Computed values

Within r2SCAN+SOC, TaNbCo<sub>4</sub>Al<sub>6</sub> (I4/mmm) (-0.5% biaxial strain in the (100) plane) is found to have a density of states within about 0.4 eV of the Fermi level of 0.482 states/eV per atom, an energy relative to the unstrained cell of 0.693 meV/atom and a mean in-plane stress, positive in tension of -1.660 GPa.
Within OFR2, NbCo<sub>2</sub>Al<sub>3</sub> (P4/mmm) is found to have a density of states within about 0.4 eV of the Fermi level of 0.520 states/eV per atom.
Y6BiO12 (R-3) was studied in rVV10, where its density of states within about 0.4 eV of the Fermi level equals 0.580 states/eV per atom.
TaNbPt2S6Se2 (Cm) (-4.5% biaxial strain in the (001) plane) was studied in rMS-RPBEl, where its density of states within about 0.4 eV of the Fermi level equals 0.367 states/eV per atom.